{"formula": "TiSnO4", "sg": "Pmn21, No. 31", "case": "(100)-oriented surface, slab thickness = 7.7 Å", "xc": "rigid-ion Morse (force field)", "surface energy [J/m²]": 2.3}